First-principles data

At the rev-vdW-DF2//r2SCAN+rVV10 level, the reaction O-H* + ZrCl4 → O-ZrCl3* + HCl at a full inhibitor layer of aniline (bound by aniline + OH* → C6H6N* + H2O; 4.2 per nm²) on amorphous HfO₂ with 6.7 OH/nm² (1.19 nm² cell) (remark: not checked against measurements; one patch of a glass that a learned potential made) shows a transition-state energy (relative to the separated reactants) of 0.85 eV, an activation barrier (from the adsorbed state) of 1.34 eV, a shift of the transition-state energy by the inhibitor (inhibited less uninhibited surface, each at its best site) of 2.17 eV, a reaction energy (from the separated reactants to the adsorbed products) of -0.37 eV and a reaction energy (from the separated reactants to the separated products) of -0.11 eV.